Computed values

With MACE-MPA-0+D3(BJ) (machine-learned potential), we obtain for HfZr$_{2}$S$_{4}$Se$_{2}$ in P$\bar{3}$m1 an elastic stiffness constant C$_{44}$ of 6.96 GPa and a Poisson's ratio (Voigt–Reuss–Hill average) of 0.283.